Simulation summary

KNaPb2Br6 (R3), Sb substituting for Pb (site 1 of 2), 1 in 6 by optB88-vdW → theoretical widest gap in the density of states around EF 1.903 eV, theoretical ε(lowest unoccupied) − ε(highest occupied) 0.000 eV
Li₂VF₆ (P4₂/mnm, tetragonal), Zn dopant on a Li site, 1 in every 8 substituted by hybrid DFT (HSE06) (remark: doubtful) → theoretical widest gap in the density of states around EF 1.189 eV